Computed values

Mn4Fe3Al [Immm] by r²SCAN+DMFT at 600 K with a fixed double counting -> visible light transmittance of a 10 nm metal film (DMFT) 20 %, PM-phase bandgap Eg in the DMFT calculation of optical spectra 0.0 eV, DMFT optical spectral weight below 0.5 eV relative to band theory 61 %, DMFT absorption coefficient at 5000 nm 29.5 per μm, R(5000 nm) from DMFT 84 %, DMFT solar absorptance of a flat surface 33.6 %
Fe4Ni5 [I4/mmm] by r²SCAN+DMFT at 600 K with a fixed double counting -> visible light transmittance of a 10 nm metal film (DMFT) 23 %, PM-phase bandgap Eg in the DMFT calculation of optical spectra 0.0 eV, DMFT optical spectral weight below 0.5 eV relative to band theory 61 %, DMFT absorption coefficient at 5000 nm 34.6 per μm, R(5000 nm) from DMFT 87 %, DMFT solar absorptance of a flat surface 28.8 %
orthorhombic NdFe6Ga6 [Immm, no. 71] by r²SCAN+DMFT at 600 K with a fixed double counting (remark: 4f levels left out) -> visible light transmittance of a 10 nm metal film (DMFT) 22 %, PM-phase bandgap Eg in the DMFT calculation of optical spectra 0.0 eV, DMFT optical spectral weight below 0.5 eV relative to band theory 67 %, DMFT absorption coefficient at 5000 nm 25.4 per μm, R(5000 nm) from DMFT 81 %, DMFT solar absorptance of a flat surface 42 %
MnFe3Al4 [P4/mmm] by r²SCAN+DMFT at 600 K with a fixed double counting -> visible light transmittance of a 10 nm metal film (DMFT) 30 %, PM-phase bandgap Eg in the DMFT calculation of optical spectra 0.0 eV, DMFT optical spectral weight below 0.5 eV relative to band theory 50 %, DMFT absorption coefficient at 5000 nm 30.8 per μm, R(5000 nm) from DMFT 85 %, DMFT solar absorptance of a flat surface 43.5 %
tetragonal BiFeO4 [I41md, no. 109] by PBEsol+DMFT at 600 K with no U on the anions (remark: as a metal, which may be false) -> visible light transmittance of a 10 nm metal film (DMFT) 68 %, DMFT optical spectral weight below 0.5 eV relative to band theory 58 %, DMFT-calculated solar-weighted absorptance of the optically smooth metal 80 %, DMFT absorption coefficient at 633 nm 12.7 per μm, R(633 nm) from DMFT 20 %, PM-state gap in the DMFT optical-response calculation 0.0 eV
hexagonal TiMn2 [P63/mmc, no. 194] by r²SCAN+DMFT at 600 K with a fixed double counting -> visible light transmittance of a 10 nm metal film (DMFT) 13 %, PM-phase bandgap Eg in the DMFT calculation of optical spectra 0.0 eV, DMFT optical spectral weight below 0.5 eV relative to band theory 89 %, DMFT absorption coefficient at 5000 nm 28.5 per μm, R(5000 nm) from DMFT 84 %, DMFT solar absorptance of a flat surface 33.3 %
Ti4N5 [I4/m] by r²SCAN+DMFT at 600 K with no U on the anions -> visible light transmittance of a 10 nm metal film (DMFT) 43 %, DMFT solar absorptance of a flat surface 63.1 %, R(5000 nm) from DMFT 92 %, PM-phase bandgap Eg in the DMFT calculation of optical spectra 0.0 eV
tetragonal Mn5FeCo4 [P4/mmm, no. 123] by r²SCAN+DMFT at 600 K with a fixed double counting -> visible light transmittance of a 10 nm metal film (DMFT) 17 %, PM-phase bandgap Eg in the DMFT calculation of optical spectra 0.0 eV, DMFT optical spectral weight below 0.5 eV relative to band theory 41 %, DMFT absorption coefficient at 5000 nm 30.2 per μm, R(5000 nm) from DMFT 85 %, DMFT solar absorptance of a flat surface 31.1 %
PrMn2Si2 [I4/mmm] by r²SCAN+DMFT at 600 K with a fixed double counting (remark: 4f levels left out) -> visible light transmittance of a 10 nm metal film (DMFT) 29 %, PM-phase bandgap Eg in the DMFT calculation of optical spectra 0.0 eV, DMFT optical spectral weight below 0.5 eV relative to band theory 60 %, DMFT absorption coefficient at 5000 nm 18.5 per μm, R(5000 nm) from DMFT 76 %, DMFT solar absorptance of a flat surface 48.4 %
orthorhombic NdThCo4 [Pmmm, no. 47] by r²SCAN+DMFT at 600 K with a fixed double counting (remark: 4f levels left out) -> visible light transmittance of a 10 nm metal film (DMFT) 16 %, PM-phase bandgap Eg in the DMFT calculation of optical spectra 0.0 eV, DMFT optical spectral weight below 0.5 eV relative to band theory 95 %, DMFT absorption coefficient at 5000 nm 17.2 per μm, R(5000 nm) from DMFT 75 %, DMFT solar absorptance of a flat surface 36.9 %
orthorhombic Mn3Pt5 [Cmmm, no. 65] by r²SCAN+DMFT at 600 K with a fixed double counting -> visible light transmittance of a 10 nm metal film (DMFT) 15 %, PM-phase bandgap Eg in the DMFT calculation of optical spectra 0.0 eV, DMFT optical spectral weight below 0.5 eV relative to band theory 52 %, DMFT absorption coefficient at 5000 nm 35.4 per μm, R(5000 nm) from DMFT 87 %, DMFT solar absorptance of a flat surface 31.8 %
tetragonal YFe2B2 [I4/mmm, no. 139] by r²SCAN+DMFT at 600 K with a fixed double counting -> visible light transmittance of a 10 nm metal film (DMFT) 22 %, PM-phase bandgap Eg in the DMFT calculation of optical spectra 0.0 eV, DMFT optical spectral weight below 0.5 eV relative to band theory 79 %, DMFT absorption coefficient at 5000 nm 31.4 per μm, R(5000 nm) from DMFT 88 %, DMFT solar absorptance of a flat surface 46.1 %
orthorhombic TbFe4Si2 [Pnnm, no. 58] by r²SCAN+DMFT at 600 K with a fixed double counting (remark: 4f levels left out) -> visible light transmittance of a 10 nm metal film (DMFT) 25 %, PM-phase bandgap Eg in the DMFT calculation of optical spectra 0.0 eV, DMFT optical spectral weight below 0.5 eV relative to band theory 98 %, DMFT absorption coefficient at 5000 nm 22.9 per μm, R(5000 nm) from DMFT 80 %, DMFT solar absorptance of a flat surface 41.7 %
orthorhombic FeGaAl [Pmmm, no. 47] by r²SCAN+DMFT at 600 K with a fixed double counting -> visible light transmittance of a 10 nm metal film (DMFT) 34 %, PM-phase bandgap Eg in the DMFT calculation of optical spectra 0.0 eV, DMFT optical spectral weight below 0.5 eV relative to band theory 76 %, DMFT absorption coefficient at 5000 nm 36.8 per μm, R(5000 nm) from DMFT 90 %, DMFT solar absorptance of a flat surface 53.2 %
cubic Co21Sn2B6 [Fm-3m, no. 225] by r²SCAN+DMFT at 600 K with a fixed double counting -> visible light transmittance of a 10 nm metal film (DMFT) 27 %, PM-phase bandgap Eg in the DMFT calculation of optical spectra 0.0 eV, DMFT optical spectral weight below 0.5 eV relative to band theory 92 %, DMFT absorption coefficient at 5000 nm 32.4 per μm, R(5000 nm) from DMFT 86 %, DMFT solar absorptance of a flat surface 37.8 %
tetragonal Fe5Si2B [I4/mcm, no. 140] by r²SCAN+DMFT at 600 K with a fixed double counting -> visible light transmittance of a 10 nm metal film (DMFT) 29 %, PM-phase bandgap Eg in the DMFT calculation of optical spectra 0.0 eV, DMFT optical spectral weight below 0.5 eV relative to band theory 81 %, DMFT absorption coefficient at 5000 nm 28.6 per μm, R(5000 nm) from DMFT 84 %, DMFT solar absorptance of a flat surface 46 %